DFT results

RPBE//r2SCAN+rVV10 predicts that the reaction SiH4(g) → SiH3* + H* (dissociative adsorption) at the two atoms of one dimer (bare Si and bare Si) on 2×1-reconstructed clean Si(001) surface at −3.0% biaxial in-plane strain (surface cell area 2.22 nm²) (remark: not checked against measurements) has an adsorption energy before reaction (negative if bound) of 0.02 eV and an energy of the product relative to the separated reactants of -1.59 eV.

rev-vdW-DF2//r2SCAN+rVV10 predicts that the reaction NH2* + H2S → SH* + NH3 (surface group's replacement) on β-Si3N4(10-10) with 4.5 NH2 and 4.5 NH per nm² (1.32 nm² cell) (remark: not checked against measurements) has an adsorption energy before reaction (negative if bound) of -0.44 eV, a reaction energy from separated reactants to separated products of 0.19 eV, an E$_{rxn}$ at the most stable site found (separated products vs. separated reactants) of 0.06 eV, an E(adsorbed products) − E(separated reactants), before desorption of -0.21 eV and a desorption energy of the volatile product of 0.40 eV.

ωB97M-V//r2SCAN+rVV10 with a CCSD(T) cluster correction gives the etch step (*O)3Si(OH) + COF2(g) → (*O)3SiF + COF(OH)(g) (COF2 replacing OH) on hydroxylated low-cristobalite SiO$_{2}$(101) with 4.9 non-geminal silanols per nm² (surface unit cell of 1.63 nm²) (remark: not checked against measurements) an adsorption energy before reaction (negative if bound) of -0.42 eV, a reaction energy from the separated reactants to the separated products of -0.73 eV, an energy of the adsorbed products relative to the separated reactants, before desorption of -1.42 eV and an energy to desorb the gaseous product of 0.69 eV.

r2SCAN+rVV10 predicts that the reaction SnCl2(g) + H* → SnHCl2* (insertion in a surface bond) at a surface Ge atom next to Ge on (001)-oriented silicon with a chemisorbed hydrogen adlayer (2×1 reconstruction) (2.36 nm² surface cell) (remark: not checked against measurements) has a reactant adsorption energy (negative if bound) of -0.67 eV and an energy of reaction from isolated reactants to product of -0.67 eV.

HSE06-D3(BJ)//r2SCAN+rVV10 gives the reaction SiCl2(g) + Cl* → SiCl3* (insertion in a surface bond) at a surface Si atom on Cl-covered Si(001)-(2×1) whose reaction site has one C atom directly underneath (surface cell area 2.36 nm²) (remark: not checked against measurements) an adsorption energy before reaction (negative if bound) of -0.40 eV and an energy of the product relative to the separated reactants of -1.44 eV.

rev-vdW-DF2//r2SCAN+rVV10 gives the reaction H2O(g) → OH* + H* (dissociative adsorption) at the two atoms of one dimer (bare As and bare As) on clean (001) surface of GaAs in the c(4×4)β structure (the block's central dimer, A$_{cell}$ = 1.28 nm²) (remark: not checked against measurements) an adsorption energy before reaction (negative if bound) of -0.23 eV and an energy of the product relative to the separated reactants of 1.22 eV.

HSE06-D3(BJ)//r2SCAN+rVV10 with a CCSD(T) cluster correction gives the reaction SiH3Cl(g) → SiH3* + Cl* (dissociative adsorption) at two bonded surface atoms (bare Ge and bare Ge) on Ge(110) surface with all other surface sites capped by H (surface cell area 1.36 nm²) (remark: not checked against measurements) an adsorption energy before reaction (negative if bound) of -0.42 eV and an energy of the product relative to the separated reactants of -1.69 eV.

RPBE//r2SCAN+rVV10 predicts that the etch step Br2(g) → Br (on 1 Hf and 1 O) + Br (on 2 Hf) (Br2 breaking its Br-Br bond) on uncovered monoclinic HfO$_{2}$ ($\bar{1}$11) (surface unit cell of 1.31 nm²) (remark: not checked against measurements) has an adsorption energy before reaction (negative if bound) of 0.03 eV and an E(product) − E(separated reactants) of 0.26 eV.

HSE06-D3(BJ)//r2SCAN+rVV10 predicts that the etch step CH2F2(g) → CH2F (on 1 O and 1 Sr) + F (on 2 Sr) (CH2F2 breaking its C-F bond) on bare SrO-terminated tetragonal SrTiO$_{3}$(001) (surface unit cell of 1.21 nm²) (remark: not checked against measurements) has an adsorption energy before reaction (negative if bound) of -0.54 eV and an E(product) − E(separated reactants) of -2.33 eV.

r2SCAN+rVV10 gives the etch step *Ga + *OH + HF(g) → *Ga-F + H2O(g) (HF turning OH into H2O) on (0001)-oriented GaN whose top Ga sites are 75% OH-covered and otherwise H$_{2}$O-covered (surface unit cell of 1.05 nm²) (remark: not checked against measurements; the polar slab has an unscreened field; the surface is metastable, as it has a lower form) an adsorption energy before reaction (negative if bound) of -0.92 eV, a reaction energy from the separated reactants to the separated products of -0.29 eV, a reaction energy ΔE = E(separated products) − E(separated reactants), best site found of -0.35 eV, an energy of the adsorbed products relative to the separated reactants, before desorption of -0.84 eV and an energy to desorb the gaseous product of 0.54 eV.

RPBE//r2SCAN+rVV10 predicts that the reaction SiH4(g) + Cl* → H* + SiH3Cl(g) (exchange with a surface group; the two bonds swap partners) at a surface Sn atom next to Ge on Ge(001) surface with a 2×1 surface unit cell and Cl termination (surface cell area 2.56 nm²) (remark: not checked against measurements) has an adsorption energy before reaction (negative if bound) of 0.34 eV, a reaction energy from separated reactants to separated products of -0.15 eV, an E(adsorbed products) − E(separated reactants), before desorption of 0.69 eV and a desorption energy of the volatile product of -0.84 eV.

r2SCAN+rVV10 gives the ligand transfer O* + COF2 → O-COF* + F*, which hands F to a top In atom (originally bonded to 5 O) on bare (111) facet of bixbyite-structured In$_{2}$O$_{3}$ (surface unit cell of 1.78 nm²) (remark: not checked against measurements) an adsorption energy before reaction (negative if bound) of -1.52 eV and an E(product) − E(separated reactants) of -1.48 eV.

r2SCAN+rVV10 gives the ligand transfer F* + SiCl4 → Cl* + SiFCl3, which hands Cl to a top Ga atom (originally bonded to 5 F) on five-coordinate site of GaF$_{3}$(01$\bar{1}$2) (surface unit cell of 2.01 nm²) (remark: not checked against measurements) an adsorption energy before reaction (negative if bound) of -0.74 eV, a reaction energy from the separated reactants to the separated products of -0.59 eV, an energy of the adsorbed products relative to the separated reactants, before desorption of -1.14 eV and an energy to desorb the gaseous product of 0.54 eV.